Calculated properties

| Crystal | Method | Remark | Neutral defect formation energy under Mo-rich conditions (W referenced to bcc W, H to H2 gas) [eV] | Neutral defect formation energy under Se-rich conditions (W referenced to bcc W, H to H2 gas) [eV] |
|---|---|---|---|---|
| complex of W_Mo and a nearby H adatom in unsupported monolayer 2H-MoSe2 | r2SCAN+rVV10 | the same atoms are lower as another defect; a lower bound, as the guest's own compounds aren't counted; not checked against measurements | 2.14 | 0.09 |